First-principles data

## Ge2PbCl7F (Cm), at the lattice parameters of Ge2SnCl7F
DFT (LDA) results
orientationally averaged effective hole mass (harmonic average): 1.450 m_0

## AgAu (P4/nmm)
SCAN+rVV10 results
enthalpy of formation: 0.0 eV atom⁻¹
experiment: Ag0.5Au0.5 (alloy, Fm-3m): formation enthalpy = -0.95 kcal/mol (solid solution)

## Hf2N2Se (P63/mmc), +0.8% biaxial strain in the (0001) plane
PET-OMat-S (machine-learned potential) results
strain energy: 2.053 meV atom⁻¹
average in-plane stress (σxx + σyy)/2 (tensile > 0): 2.807 GPa

## Cd2Zn2S2SeTe (Aem2)
DFT (PBEsol) results
cell volume per atom: 25 Å3/atom

## SnTiCa2PN3 (Pm), biaxially strained by +2.4% in the (001) plane, cell otherwise fixed
DFT (r2SCAN) results
strain energy: 13.01 meV atom⁻¹
average in-plane stress (σxx + σyy)/2 (tensile > 0): 5.679 GPa

## C4H24Cl2N8NiO8Se4 (P-1), at the lattice parameters of C4H24Cl2N8NiO8S4
hybrid DFT (HSE06) results
total magnetic moment per atom: 0.0 Bohr magnetons per atom

## ZnSc3 (Pm-3m)
MACE-MPA-0 (machine-learned potential) results
speed of sound (longitudinal, polycrystalline): 5.021 km s⁻¹
transverse acoustic velocity vT in polycrystalline form: 2.821 km s⁻¹
Debye temperature ΘD from the average sound velocity: 336.8 K

## L12 PtFe3, uniaxially strained by +4.5% along [110], zero transverse strain
EAM (force field) results
strain energy: 16.60 meV atom⁻¹
uniaxial normal stress (compression negative): 9.463 GPa

## Hg4Mg3Se2Te5 (R3m)
PET-MAD-S 1.6 (machine-learned potential) results
enthalpy of formation: -0.7 eV atom⁻¹

## ZnHg5Se5Te (P3), at the lattice parameters of Cd5ZnSe5Te
hybrid DFT (HSE06) results
theoretical bandgap: 0.2 eV

## SnCa2O4 (Pbam), biaxially strained by +3% in the (010) plane, cell otherwise fixed
hybrid DFT (HSE06) results
theoretical bandgap: 4.1 eV
experiment: unstrained SnCa2O4 (Pbam): band gap = 5.05 eV

## CH3GeNO (Pnma), at 2 GPa
PET-OMat-S+D3(BJ) (machine-learned potential) results
cell volume per atom: 11 Å3/atom

## Al4Fe2IrRh (P4/mmm)
DFT (PBEsol) results
theoretical density: 8.610 g cm⁻³
average nearest-neighbor distance: 2.524 angstrom
length of lattice vector a: 4.125 angstrom
c lattice constant: 5.833 angstrom
average distance from the Al site to its 8 nearest neighbors: 2.526 angstrom

## Sn2In6Ag2AuCu5 (Fmm2), (010) biaxial strain, ε = +1.2%
BEEF-vdW results
remark: doubtful
DOS near EF (about ±0.4 eV): 0.312 states/eV per atom

## In6AlAs2Bi5 (Cm)
SevenNet-0 (machine-learned potential) results
remark: without LO-TO splitting
highest Γ-point phonon frequency: 269 cm⁻¹

## Sn2GaZr5 (I4/mcm)
DFT (r2SCAN) results
enthalpy of formation: -0.6 eV atom⁻¹